Task: estimate the LAK on r2SCAN geometries result for a Ga atom (with a share of the trapped electrons; neighbours O at 1.86, 1.88 and 1.90 Å; nearest metal In at 2.64 Å; 2.19 Å from the defect) at an O vacancy holding one H (charge -1; as H on metal; the missing O was bonded to 2 Ga and 1 Zn; nearest metals Ga at 2.0 Å, Ga at 2.2 Å, In at 2.6 Å, Zn at 2.6 Å and Ga at 3.3 Å) in low-density amorphous InGaZnO4 (5.24 g/cm³) (remark: such values missed their lab check; a learned potential made the glass; it may ionize in a larger cell; metals trap two of the electrons, and in HSE06 such forms are almost never as stable as charge +1).
Answer: quadrupole coupling C_Q of ⁷¹Ga 22.5 MHz and field-gradient asymmetry η 0.68